[PBEsol + Boltzmann transport with a constant mean free path] breithauptite (NiSb), r2SCAN structure (remark: not checked against measurements): Δρ_⊥/ρ_0 (orbital, averaged over three axes, Bλ = 100 T·nm) = 0.73 %, Δρ_⊥/ρ_0 (orbital, averaged over three axes, Bλ = 1000 T·nm) = 25 %, longitudinal Lorentz-force magnetoresistance Δρ/ρ_0 (three-axis mean, B × mean free path = 100 T nm) = 0.45 %, longitudinal Lorentz-force magnetoresistance Δρ/ρ_0 (three-axis mean, B × mean free path = 1000 T nm) = 10 %
[HSE06 on r2SCAN+rVV10 geometries] layered hexagonal phase of AlN with a boron cation fraction of 16.7%, constrained to stay flat, stress-free, one quasi-random Al40B8N48 cell (remark: this method missed its lab check): calculated VBM–CBM gap (counting any defect levels) = 4.51 eV